First-principles data

compound  space group  case  theory  calculated electronic band gap [eV]
Li2TiN2  P-3m1, no. 164  (11-20) face, 7.6 Å thick  HSE12s  2.2